[RPBE] asymmetric Σ23 high-angle grain boundary of bcc Mo, (5 -14 3)/(-5 -13 6), 40.5°, hosting an O interstitial, site ranked 45 of 86 from the most stable by a learned potential, 0.66 solute atoms per nm² (remark: not checked against measurements): ΔE_seg (reference: solute at its most stable site in bulk Mo, negative = favourable) = -1.65 eV
[RPBE] O diffusion along the coincidence interface of Mo(110) with Ti-terminated TiN(111), matched at 14:13 surface cells, rotated by 0.8°, TiN strained by 0.2% and -2.7% (remark: the same calculation in r2SCAN missed its lab check; an idealized interface): solute segregation energy from the preferred site in bulk molybdenum (negative for binding) = -3.06 eV